Simulation summary

Task: estimate the r2SCAN result for an O atom (bonded to 2 In, 1 Ga and 1 Zn; 2.49 Å from the defect) at an O vacancy holding two H (charge +2; as one H on metal and a hydroxyl; the missing O was bonded to 2 In, 1 Ga and 1 Zn; nearest metals Ga at 2.0 Å, In at 2.2 Å, Zn at 2.5 Å, In at 2.5 Å and Zn at 3.2 Å) in glassy InGaZnO4 (remark: not checked against measurements; a learned potential made the glass; without the cell's charged background, about 0.2 eV higher per unit of positive charge; with the core hole its sign may differ).
Answer: O 1s binding energy shift in the initial-state approximation, relative to the O mean in the pristine film 0.36 eV and initial-state chemical shift of the O 1s XPS binding energy from the same atom's defect-free value 0.14 eV